DFT results

HISS+SOC run on SiSn in R-3m, no. 166 finished: calculated band gap = 1.07 eV
r2SCAN meta-GGA run on Ca2NaKCl2Br4 in Amm2, no. 38 (remark: doubtful) finished: electron band mass = 0.79 m_e
HSE12 run on Ca2PdNiZn in Imm2 finished: calculated band gap = 0.00 eV
BEEF-vdW run on 2H-NbS2, (0001) biaxial strain, ε = +1.2% finished: V/N = 21.3 Å^3/atom
HSE06 hybrid DFT run on Heusler Co2FeGe in Fm-3m, no. 225, +1.2% [110] uniaxial strain (remark: without LO-TO splitting) finished: ω_max(Γ) = 255 cm⁻¹
r2SCAN meta-GGA run on La5Nb2O12 in C2/m finished: V/N = 15.6 Å^3/atom
DFT (PBEsol) run on ZnAgRbS2 in C2/c, no. 15 finished: electron band mass = 0.19 m_e
CHGNet 0.3.0 (machine-learned potential) run on Al3InN4 in R3m, no. 160, (0001) biaxial strain, ε = +3.6% finished: E_strain = 26.06 meV per atom, average of the two in-plane principal stresses (tension taken as positive) = 9.301 GPa
r2SCAN meta-GGA run on In5NP4 in R3m, no. 160, +3% [0001] uniaxial strain finished: minimum optical phonon frequency ω_min at the Γ point (imaginary modes negative) = 38.98 cm⁻¹
DFT (PBEsol) run on VCuAl2 in P4/mmm finished: C13 = 102.5 GPa, C33 = 220.8 GPa, C44 = 105.8 GPa, orientationally averaged unscreened plasma frequency = 4.098 eV, Drude plasma frequency for light polarized in the basal plane = 3.989 eV, c-axis unscreened plasma energy = 4.307 eV
DFT (PBEsol) run on In2GeS in R-3m finished: compression modulus = 63 GPa
WC run on Sr2Si3Al5 in P-4m2 finished: E_f = -0.21 eV per atom
r2SCAN meta-GGA run on Al3C in R-3m, no. 166 finished: V/N = 13.3 Å^3/atom
MACE-MPA-0 (machine-learned potential) run on In4CuAg in P4/mmm, no. 123 finished: C44 = 16.98 GPa, ν (Hill average) = 0.350, polycrystalline longitudinal sound velocity = 3.096 km s⁻¹, polycrystalline transverse sound velocity = 1.486 km s⁻¹, Debye temperature (elastic) = 173.5 K
r2SCAN meta-GGA run on Ni2PtSi4 in R-3m, no. 166, under 6 GPa finished: minimum optical phonon frequency ω_min at the Γ point (imaginary modes negative) = 77.01 cm⁻¹
optB88-vdW run on CaLiScIn in F-43m finished: compression modulus = 42 GPa
HSE06 hybrid DFT run on PbSnSr2Si in Pm, no. 6, (010) biaxial strain, ε = +2.4% finished: V/N = 32.8 Å^3/atom
HSE06 hybrid DFT run on Cd2SnCs2Te4 in C2/m, no. 12 finished: calculated band gap = 1.48 eV
HSE06 hybrid DFT run on SnHgLi2SeTe3 in Cm, no. 8, +2.4% [010] uniaxial strain finished: V/N = 31.3 Å^3/atom
DFT-LDA run on CrMoNi8 in P4/m finished: V/N = 10.5 Å^3/atom
r2SCAN meta-GGA run on LaIr2P2 in I4/mmm, at 6 GPa finished: minimum optical phonon frequency ω_min at the Γ point (imaginary modes negative) = 83.42 cm⁻¹
r2SCAN+rVV10 run on Zr3S2Te4 in P3m1 finished: minimum optical phonon frequency ω_min at the Γ point (imaginary modes negative) = 19.66 cm⁻¹
vdW-DF run on AgKGeCl6 in F-43m, no. 216 finished: E_f = -1.31 eV per atom
r2SCAN meta-GGA run on InMgLiO3 in Imm2, no. 44 finished: E_f = -2.33 eV per atom
r2SCAN meta-GGA run on ZrInLiSe3 in P2_1/m, no. 11 finished: minimum optical phonon frequency ω_min at the Γ point (imaginary modes negative) = 27.07 cm⁻¹
DFT (PBEsol) run on Ta2Co in I4/mcm finished: E_f = -0.27 eV per atom
HSE06 hybrid DFT run on TlLuS2 in R-3m, no. 166, same cell size and shape as LaTlS2 finished: calculated band gap = 2.14 eV
r2SCAN meta-GGA run on Sn2BaS3 in I4/mmm, no. 139 finished: electron band mass = 0.17 m_e
GAM run on AlGaCuNi in F-43m, no. 216 (remark: without LO-TO splitting) finished: ω_max(Γ) = 303 cm⁻¹
revTPSS run on NaGeP in P63mc finished: E_f = -0.33 eV per atom
DFT-LDA run on InCl in Cmcm, -0.75% biaxial strain in the (001) plane finished: calculated band gap = 0.50 eV
HSE06 hybrid DFT run on Ag3LiY2Ba2 in I4mm, no. 107, -1.5% [001] uniaxial strain finished: V/N = 29.4 Å^3/atom